Simulation summary

r2SCAN meta-GGA run on ZrTiCr4 (P-3m1) finished: average Bader volume of Zr = 14.4 Å3, average Bader volume of Ti = 10.9 Å3, average Bader volume of Cr = 15.3 Å3
r2SCAN+rVV10 run on Bi5CuS8 (F-43m) finished: average Bader volume of Bi = 23.0 Å3, average Bader volume of Cu = 16.1 Å3, average Bader volume of S = 29.7 Å3